Calculated properties

1. trigonal ordered Cd<sub>0.2</sub>Zn<sub>0.8</sub>Te (P3m1, #156): PET-OMat-S (machine-learned potential) softest optical mode frequency at q = 0 (negative if unstable) 15.22 1/cm